- N on O's site with added H near the interface of amorphous Al2O3 on amorphous In3GaZn2O8, 0.1 Å into the amorphous In3GaZn2O8 from interface 1: HISS (remark: one site in one model; a metastable level in HSE06; the passivant doesn't stay bonded at the defect; includes a wider rearrangement of the stack; the same calculation in HSE06 missed its lab check) +3/+2 CTL referenced to the VBM of amorphous In$_3$GaZn$_2$O$_8$ 1.66 eV
- nitrogen substituting for oxygen near the interface of amorphous HfO$_2$ on amorphous In$_3$GaZn$_2$O$_8$, 0.5 Å deep in the a-HfO$_2$ layer measured from interface 1, bonded to 2 Hf, 1 In and 1 Zn: TASK (remark: one site in one model; a metastable level in HSE06; the same calculation in HSE06 missed its lab check) 0/-1 CTL referenced to the VBM of amorphous In$_3$GaZn$_2$O$_8$ 0.11 eV